Calculated properties

aqueous conversion of [Sn(C2H4NO2)2(OH)2] (distorted octahedral, singlet, ligand bound by 2 amine N and 2 carboxyl O) to [Sn(C2H4NO2)(C2H5NO2)(OH)3] (octahedral, singlet, ligand bound by 1 amine N and 2 carboxyl O, protonated at amine N), balanced by liquid water; ligand, in any protonation state: glycinate by r2SCAN-D4/SMD//B3LYP-D4 with no outer waters (remark: not checked against measurements) → standard Gibbs energy change at 25 °C 20.3 kJ/mol
aqueous conversion of [Hg(C2O4)(OH)(H2O)]⁻ (distorted seesaw, singlet, ligand bound by 2 carboxyl O) to [Hg(C2O4)(OH)]⁻ (T-shaped, singlet, ligand bound by 2 carboxyl O), balanced by liquid water; ligand, in any protonation state: oxalate by ωB97M-V/SMD//B3LYP-D4 with no outer waters (remark: not checked against measurements) → standard Gibbs energy change at 25 °C -5.2 kJ/mol
aqueous conversion of [Mo(C2H5O7P2)(OH)(H2O)3]⁻ (octahedral, quartet, ligand bound by 2 phosphoryl O, protonated at alcohol O and phosphoryl O) to [Mo(C2H4O7P2)(H2O)3]⁻ (octahedral, quartet, ligand bound by 1 alcohol O and 2 phosphoryl O, protonated at phosphoryl O), balanced by liquid water; ligand, in any protonation state: 1-hydroxyethane-1,1-diphosphonate by LC-ωPBE-D3(BJ)/SMD//B3LYP-D4 with no outer waters (remark: not checked against measurements) → standard Gibbs energy change at 25 °C 6.0 kJ/mol
aqueous conversion of [Sb(H3SiO4)2(OH)(H2O)] (seesaw, singlet, ligand bound by 2 O, protonated at O ×6) to [Sb(H3SiO4)2(OH)] (trigonal pyramidal, singlet, ligand bound by 2 O, protonated at O ×6), balanced by liquid water; ligand, in any protonation state: silicate by LC-ωPBE-D3(BJ)/SMD//B3LYP-D4 with no outer waters (remark: not checked against measurements) → standard Gibbs energy change at 25 °C -5.5 kJ/mol
the aqueous conversion of [ReO3(C4H5O6)(H2O)] (distorted octahedral, singlet, ligand bound by 1 alcohol O and 1 carboxyl O, protonated at alcohol O and carboxyl O ×2) to [ReO2(C4H4O6)(OH)(H2O)] (octahedral, singlet, ligand bound by 1 alcohol O and 1 carboxyl O, protonated at alcohol O and carboxyl O), balanced by liquid water; ligand, in any protonation state: L-tartrate by LC-ωPBE-D3(BJ)/SMD//B3LYP-D4 with no outer waters (remark: not checked against measurements) → standard Gibbs energy change at 25 °C 10.0 kJ/mol
aqueous conversion of [Cu(H2O2)(O2)(H2O)4]⁺ (octahedral, triplet, ligand bound by 1 O and 1 OH, protonated at O and coordinated O) to [Cu(H2O2)(O2)(H2O)3]⁺ (square pyramidal, triplet, ligand bound by 1 O and 1 OH, protonated at O and coordinated O), balanced by liquid water; ligand, in any protonation state: peroxide by r2SCAN-D4/SMD//B3LYP-D4 with no outer waters (remark: not checked against measurements; a ligand is largely a radical, so the oxidation state is only formal) → standard Gibbs energy change at 25 °C 3.6 kJ/mol
aqueous conversion of [Zr(H3SiO4)2(OH)3(H2O)]⁻ (distorted octahedral, singlet, ligand bound by 2 O, protonated at O ×6) to [Zr(H3SiO4)2(OH)3]⁻ (trigonal bipyramidal, singlet, ligand bound by 2 O, protonated at O ×6), balanced by liquid water; ligand, in any protonation state: silicate by LC-ωPBE-D3(BJ)/SMD//B3LYP-D4 with no outer waters (remark: not checked against measurements) → standard Gibbs energy change at 25 °C -1.7 kJ/mol
aqueous conversion of [Ce(O2)(H2O)7]²⁺ (distorted tricapped trigonal prismatic, singlet, ligand bound by 2 O) to [Ce(O2)(H2O)5]²⁺ (pentagonal bipyramidal, singlet, ligand bound by 2 O), balanced by liquid water; ligand, in any protonation state: peroxide by r2SCAN-D4/SMD//B3LYP-D4 with no outer waters (remark: not checked against measurements) → standard Gibbs energy change at 25 °C 14.4 kJ/mol